{"compound": "Mg2Fe3As", "space_group": "R-3m, #166", "method": "r2SCAN", "DOS at the Fermi level [per eV per atom]": 0.79}
{"compound": "SbNSe", "space_group": "P21/c, #14", "method": "HSE06", "calculated direct band gap [eV]": 2.13, "bandgap calculated with spin–orbit coupling (SOC) [eV]": 1.69, "calculated smallest same-k valence-to-conduction gap with SOC [eV]": 2.10}